{"formula": "tetragonal NaKNiF4", "sg": "I4mm, No. 107", "case": "(001) plane strained biaxially by -1.2%", "xc": "DFT (PBEsol)", "total magnetic moment per atom [μ_B/atom]": 0.29}
{"formula": "MgCuW2O8", "sg": "P2", "xc": "optB88-vdW", "total magnetic moment per atom [μ_B/atom]": 0.08}
{"formula": "monoclinic LiLa2RuO6", "sg": "P21/c, No. 14", "case": "(010) plane strained biaxially by -2.25%", "xc": "TPSS", "total magnetic moment per atom [μ_B/atom]": 0.30}
{"formula": "tetragonal NaMnAs", "sg": "P4/nmm, No. 129", "case": "biaxially strained by +2.4% in the (110) plane, cell otherwise fixed", "xc": "DFT-LDA", "total magnetic moment per atom [μ_B/atom]": 0.00}
{"formula": "rhombohedral Cs2NaCrF6", "sg": "R-3m, No. 166", "xc": "PBE+U", "total magnetic moment per atom [μ_B/atom]": 0.30}
{"formula": "triclinic HFeO2", "sg": "P-1, No. 2", "case": "at 6 gigapascals", "xc": "r2SCANh", "total magnetic moment per atom [μ_B/atom]": 0.00}
{"formula": "hexagonal CeAuSn", "sg": "P63mc, No. 186", "case": "+2% [0001] uniaxial strain, lateral dimensions fixed", "xc": "DFT (PBEsol)", "total magnetic moment per atom [μ_B/atom]": 0.33}
{"formula": "orthorhombic Mn2Fe2PtNi3", "sg": "Amm2, No. 38", "xc": "DFT (PBE)", "total magnetic moment per atom [μ_B/atom]": 1.77}